## Al at the coincidence interface of Ir(111) with bcc Ta(110), one solute atom per 0.77 nm², matched at 6:5 surface cells, rotated by 19.5°, Ta strained by 0.8% and -1.3%
RPBE results
remark: not checked against measurements; an idealized interface, with no sites tried inside the Ta
ΔE_seg for the most stable segregation site, bulk Ir substitutional reference (negative = attractive): -0.05 eV

## bixbyite In2O3 (space group Ia-3), N on O's site next to Sn on In's site, charge 0, on the In site with 6 O at 2.18 Å
r2SCAN meta-GGA results
remark: such values missed their lab check
initial-state O 1s core-level binding energy shift relative to the pristine crystal for an atom 3.6 Å from the defect center: -0.01 eV
initial-state O 1s core-level binding energy shift relative to the pristine crystal for an atom 3.7 Å from the defect center: -0.24 eV